Simulation summary

* wurtzite AlN with Mg on 25% of the cation sites and Zr on 25% of the cation sites, with the dopants filling whole columns along c, stress-free, Al24Mg12Zr12N48 cell, uniform polarization reversal through the layered hexagonal structure: r2SCAN+rVV10 (remark: not checked against measurements) energy barrier for polarization reversal 66.0 meV per formula unit, end-point energy difference of the switching path (final minus initial) at fixed dopant arrangement -1.8 meV per formula unit, ½ΔP on switching, c-axis component 92.9 μC/cm²
* Gd-doped polar orthorhombic Hf₀.₅Zr₀.₅O₂ (Pca2₁) with Gd on 12.5% of cation sites and charge-compensating vacancies on 3.12% of O sites, film orientation (001), biaxial strain +2%, one Hf₁₄Zr₁₄Gd₄O₆₂ SQS, switching path: uniform, via Pbcm, oxygen through the cation planes: HSE06 on r2SCAN+rVV10 geometries (remark: not checked against measurements) energy barrier for polarization reversal 197.0 meV per formula unit
* w-Al₀.₇₅Sc₀.₂₅N with 6.25% Si and 2.08% compensating vacancies on the cation sublattice, (0001) film biaxially strained by -3%, one Al₃₂Sc₁₂Si₃N₄₈ SQS, P reversal in 48 f.u., lowest path found, path unconstrained: r²SCAN (remark: not checked against measurements) energy barrier for polarization reversal 60.9 meV per formula unit
* La- and V-codoped o-ZrO₂ (Pca2₁), La at 3.12% and V at 3.12% of the cation sublattice, stress-free, one Zr₃₀LaVO₆₄ SQS, most favourable unconstrained ferroelectric reversal path identified in a cell of 32 f.u.: GGA-PBEsol (remark: not checked against measurements) energy barrier for polarization reversal 13.2 meV per formula unit
* Ba-doped polar orthorhombic ZrO₂ (Pca2₁) with Ba on 6.25% of cation sites and charge-compensating vacancies on 3.12% of O sites, film orientation (001), biaxial strain -2%, one Zr₃₀Ba₂O₆₂ SQS, switching path: uniform, via Pbcm, oxygen through the cation planes: LDA (remark: not checked against measurements) energy barrier for polarization reversal 109.0 meV per formula unit, end-point energy difference of the switching path (final minus initial) at fixed dopant arrangement 0.1 meV per formula unit, ½ΔP on switching, c-axis component 58.5 μC/cm²
* w-Zn₀.₆₇Mg₀.₃₃O with 4.17% Zr and 4.17% compensating vacancies on the cation sublattice, stress-free, one Zn₂₈Mg₁₆Zr₂O₄₈ SQS, most favourable unconstrained ferroelectric reversal path identified in a cell of 48 f.u.: r2SCAN+rVV10 (remark: not checked against measurements) energy barrier for polarization reversal 14.9 meV per formula unit
* polar orthorhombic (Pca21) HfO2 with Al on 6.25% of the cation sites and Mo on 3.12% of the cation sites, stress-free, one quasi-random Hf29Al2MoO64 cell, uniform polarization reversal with oxygen crossing the cation planes, through Pbcm: r²SCAN (remark: not checked against measurements) energy barrier for polarization reversal 172.7 meV per formula unit, end-point energy difference of the switching path (final minus initial) at fixed dopant arrangement 7.8 meV per formula unit, ½ΔP on switching, c-axis component 80.7 μC/cm²
* wz-ZnS with a cation-site Cd concentration of 4.17%, no applied stress, one quasirandom Zn₄₆Cd₂S₄₈ supercell, single-domain homogeneous reversal by way of the h-BN-type structure: r2SCAN+rVV10 (remark: not checked against measurements) energy barrier for polarization reversal 342.1 meV per formula unit, end-point energy difference of the switching path (final minus initial) at fixed dopant arrangement 0.0 meV per formula unit, ½ΔP on switching, c-axis component 63.7 μC/cm²
* wurtzite-type AlN with calcium substituted on 8.33% and tin on 8.33% of the cation sites, no applied stress, one quasirandom Al₄₀Ca₄Sn₄N₄₈ supercell, single-domain homogeneous reversal by way of the h-BN-type structure: r²SCAN (remark: not checked against measurements) energy barrier for polarization reversal 251.9 meV per formula unit, end-point energy difference of the switching path (final minus initial) at fixed dopant arrangement 6.3 meV per formula unit, ½ΔP on switching, c-axis component 126.8 μC/cm²
* Sr-doped polar orthorhombic Hf₀.₅Zr₀.₅O₂ (Pca2₁) with Sr on 3.12% of cation sites and charge-compensating vacancies on 1.56% of O sites, film orientation (111), biaxial strain +1%, one Zr₁₆Hf₁₅SrO₆₃ SQS, switching path: uniform, via tetragonal: r2SCAN+rVV10 (remark: not checked against measurements) energy barrier for polarization reversal 47.5 meV per formula unit, end-point energy difference of the switching path (final minus initial) at fixed dopant arrangement 24.2 meV per formula unit, ½ΔP on switching, c-axis component 46.3 μC/cm², out-of-plane spontaneous polarisation 26.6 μC/cm²
* Ba- and Ta-codoped o-ZrO₂ (Pca2₁), Ba at 3.12% and Ta at 6.25% of the cation sublattice, zero stress, single Zr₂₉Ta₂BaO₆₄ SQS, homogeneous polarization switching via the tetragonal phase: HSE06 on r2SCAN+rVV10 geometries (remark: not checked against measurements) energy barrier for polarization reversal 41.6 meV per formula unit
* polar orthorhombic (Pca21) HfO2 with In on 6.25% of the cation sites and compensating vacancies on 1.56% of the O sites, (111) film at 0% biaxial strain, one quasi-random Hf30In2O63 cell, uniform polarization reversal with oxygen crossing the cation planes, through Pbcm: HSE06 on r2SCAN+rVV10 geometries (remark: not checked against measurements) energy barrier for polarization reversal 205.4 meV per formula unit
* wurtzite-type AlN doped with silicon on 4.17% of the cation sites and carbon on 4.17% of the anion sites, no applied stress, one quasirandom Al₄₆Si₂C₂N₄₆ supercell, single-domain homogeneous reversal by way of the h-BN-type structure: r²SCAN (remark: not checked against measurements) energy barrier for polarization reversal 256.2 meV per formula unit, end-point energy difference of the switching path (final minus initial) at fixed dopant arrangement 0.9 meV per formula unit, ½ΔP on switching, c-axis component 136.4 μC/cm²
* wurtzite-type AlN with gallium substituted on 16.7% and gadolinium on 16.7% of the cation sites, stress-free, one Al₃₂Ga₈Gd₈N₄₈ SQS, most favourable unconstrained ferroelectric reversal path identified in a cell of 48 f.u.: LDA (remark: not checked against measurements) energy barrier for polarization reversal 69.9 meV per formula unit
* Pca2₁ ZrO₂ with 6.25% Sc on cation sites and 3.12% H on anion sites, fully relaxed, one Zr₃₀Sc₂O₆₂H₂ SQS, uniform shift-across (SA) switching path through Pbcm, O passing through the cation planes: GGA-PBEsol (remark: not checked against measurements) energy barrier for polarization reversal 127.7 meV per formula unit, end-point energy difference of the switching path (final minus initial) at fixed dopant arrangement -0.1 meV per formula unit, ½ΔP on switching, c-axis component 65.2 μC/cm²
* wurtzite-type GaN with magnesium substituted on 16.7% and zirconium on 16.7% of the cation sites, (0001) film biaxially strained by -2%, one Ga₃₂Mg₈Zr₈N₄₈ SQS, P reversal in 48 f.u., lowest path found, path unconstrained: r²SCAN (remark: not checked against measurements) energy barrier for polarization reversal 85.4 meV per formula unit
* wurtzite-type AlN with lithium substituted on 2.08% and hafnium on 4.17% of the cation sites, stress-free, one Al₄₅Hf₂LiN₄₈ SQS, most favourable unconstrained ferroelectric reversal path identified in a cell of 48 f.u.: r²SCAN (remark: not checked against measurements) energy barrier for polarization reversal 76.8 meV per formula unit
* Be-doped polar orthorhombic ZrO₂ (Pca2₁) with Be on 3.12% of cation sites and charge-compensating vacancies on 1.56% of O sites, film orientation (111), biaxial strain 0%, one Zr₃₁BeO₆₃ SQS, switching path: uniform, via Pbcm, oxygen through the cation planes: GGA-PBEsol (remark: not checked against measurements) energy barrier for polarization reversal 143.2 meV per formula unit, end-point energy difference of the switching path (final minus initial) at fixed dopant arrangement 11.3 meV per formula unit, ½ΔP on switching, c-axis component 70.5 μC/cm²
* Tb-doped polar orthorhombic HfO₂ (Pca2₁) with Tb on 12.5% of cation sites and charge-compensating vacancies on 3.12% of O sites, fully relaxed, one Hf₂₈Tb₄O₆₂ SQS, uniform shift-across (SA) switching path through Pbcm, O passing through the cation planes: HSE06 on r2SCAN+rVV10 geometries (remark: not checked against measurements) energy barrier for polarization reversal 202.9 meV per formula unit
* wurtzite ZnO with Na on 16.7% of the cation sites and In on 16.7% of the cation sites, stress-free, one quasi-random Zn32Na8In8O48 cell, uniform polarization reversal through the layered hexagonal structure: LDA (remark: not checked against measurements) energy barrier for polarization reversal 39.0 meV per formula unit, end-point energy difference of the switching path (final minus initial) at fixed dopant arrangement -5.6 meV per formula unit
* polar orthorhombic (Pca21) Hf0.75Zr0.25O2 with Mg on 6.25% of the cation sites and compensating vacancies on 3.12% of the O sites, stress-free, one quasi-random Hf23Zr7Mg2O62 cell, lowest unconstrained path found for polarization reversal in 32 formula units: HSE06 on r2SCAN+rVV10 geometries (remark: not checked against measurements) energy barrier for polarization reversal 28.8 meV per formula unit
* Sc- and P-codoped o-HfO₂ (Pca2₁), Sc at 3.12% and P at 3.12% of the cation sublattice, fully relaxed at zero stress, one Hf₃₀ScPO₆₄ special quasirandom structure, uniform switching path that exchanges the polar and spacer layers: GGA-PBEsol (remark: not checked against measurements; another path to the same state is lower) energy barrier for polarization reversal 82.7 meV per formula unit
* polar Pca2₁ orthorhombic Hf₀.₅Zr₀.₅O₂, (011) film biaxially strained by +1%, one Hf₁₆Zr₁₆O₆₄ SQS, P reversal in 32 f.u., lowest path found, path unconstrained: r2SCAN+rVV10 (remark: not checked against measurements; the saddle is unconfirmed) energy barrier for polarization reversal 22.7 meV per formula unit
* Y- and W-codoped o-Hf₀.₅Zr₀.₅O₂ (Pca2₁), Y at 6.25% and W at 3.12% of the cation sublattice, zero stress, single Zr₁₅Hf₁₄Y₂WO₆₄ SQS, homogeneous polarization switching via the tetragonal phase: HSE06 on r2SCAN+rVV10 geometries (remark: not checked against measurements) energy barrier for polarization reversal 41.4 meV per formula unit
* polar orthorhombic (Pca21) Hf0.75Zr0.25O2 with Sr on 3.12% of the cation sites and compensating vacancies on 1.56% of the O sites, stress-free, one quasi-random Hf23Zr8SrO63 cell, uniform polarization reversal with oxygen crossing the cation planes, through Pbcm: LDA (remark: not checked against measurements) energy barrier for polarization reversal 152.0 meV per formula unit, end-point energy difference of the switching path (final minus initial) at fixed dopant arrangement -1.6 meV per formula unit, ½ΔP on switching, c-axis component 65.1 μC/cm²
* Sr- and Nb-codoped o-ZrO₂ (Pca2₁), Sr at 6.25% and Nb at 12.5% of the cation sublattice, zero stress, single Zr₂₆Nb₄Sr₂O₆₄ SQS, homogeneous polarization switching via the tetragonal phase: r2SCAN+rVV10 (remark: not checked against measurements; the tetragonal structure is distorted) energy barrier for polarization reversal 25.2 meV per formula unit, end-point energy difference of the switching path (final minus initial) at fixed dopant arrangement -16.8 meV per formula unit, ½ΔP on switching, c-axis component 50.1 μC/cm²
* wurtzite-type AlN with calcium substituted on 16.7% and hafnium on 16.7% of the cation sites, ε = -3% (biaxial), (0001) film, Al₃₂Ca₈Hf₈N₄₈ SQS supercell, collective wurtzite-to-wurtzite inversion via the layered-hexagonal geometry: r2SCAN+rVV10 (remark: not checked against measurements; the saddle didn't fully converge) energy barrier for polarization reversal 469.5 meV per formula unit
* wurtzite AlN with Ca on 8.33% of the cation sites and Zr on 8.33% of the cation sites, (0001) film at 0% biaxial strain, one quasi-random Al40Ca4Zr4N48 cell, lowest unconstrained path found for polarization reversal in 48 formula units: r2SCAN+rVV10 (remark: not checked against measurements) energy barrier for polarization reversal 76.4 meV per formula unit
* wz-ZnO with a cation-site Cd concentration of 25%, ε = 0% (biaxial), (0001) film, Zn₃₆Cd₁₂O₄₈ SQS supercell, collective wurtzite-to-wurtzite inversion via the layered-hexagonal geometry: HSE06 on r2SCAN+rVV10 geometries (remark: not checked against measurements) energy barrier for polarization reversal 284.7 meV per formula unit
* polar o-phase ZrO₂ (Pca21, No. 29) with S at an anion-site fraction of 6.25%, stress-free Zr₃₂O₆₀S₄ supercell, lowest-barrier unconstrained polarization reversal pathway found in 32 f.u.: r²SCAN (remark: not checked against measurements) energy barrier for polarization reversal 24.0 meV per formula unit
* wurtzite AlN with Mg on 8.33% of the cation sites and Hf on 8.33% of the cation sites, (0001) film at -3% biaxial strain, one quasi-random Al40Mg4Hf4N48 cell, uniform polarization reversal through the layered hexagonal structure: r2SCAN+rVV10 (remark: not checked against measurements) energy barrier for polarization reversal 562.4 meV per formula unit, end-point energy difference of the switching path (final minus initial) at fixed dopant arrangement 6.8 meV per formula unit, ½ΔP on switching, c-axis component 140.8 μC/cm²
* Be-doped polar orthorhombic Hf₀.₅Zr₀.₅O₂ (Pca2₁) with Be on 3.12% of cation sites and charge-compensating vacancies on 1.56% of O sites, film orientation (001), biaxial strain -2%, one Zr₁₆Hf₁₅BeO₆₃ SQS, switching path: uniform, via Pbcm, oxygen through the cation planes: r²SCAN (remark: not checked against measurements) energy barrier for polarization reversal 132.7 meV per formula unit, end-point energy difference of the switching path (final minus initial) at fixed dopant arrangement 7.0 meV per formula unit, ½ΔP on switching, c-axis component 65.9 μC/cm²